Compound	Case	Theory	Remark	log10 of the rate coefficient for crossing the barrier, in s⁻¹, at 400 °C	log10 of the rate coefficient for crossing the barrier, in s⁻¹, at 600 °C	log10 of the rate coefficient for crossing the barrier, in s⁻¹, at 800 °C	log10 of the rate coefficient for crossing the barrier, in s⁻¹, at 1000 °C
otherwise clean Si(001)-2×1, strained by −1.5% in its plane	reaction GeH3* → GeH2* + H* (decomposition of an adsorbed fragment; the group's H moves to a surface Si atom that is three or more bonds from its site, and its Ge atom bonds to a surface Si atom that is bonded to its site) at the two atoms of one dimer (Si-GeH3 and Si-H), 2.29 nm² cell	transition-state theory on rev-vdW-DF2//r²SCAN+rVV10	r2SCAN+rVV10 missed its lab check on barriers; a bare dimer is flat rather than buckled in some state; a lower path may exist; its electronic state is in doubt; other bonds change too; the path was followed in a higher electronic state	6.7	8.0	8.8	9.4